PBEsol gives CsCd4Bi3 (P4/mmm) (+2.4% uniaxial strain along [110]) a volume per atom of 33 A^3/atom.